First-principles data

Q: What does GGA-PBE give for alpha-quartz BeF2 (+2.25% [11-20]/[0001] shear strain)?
A: The calculated direct band gap is 8.373 eV.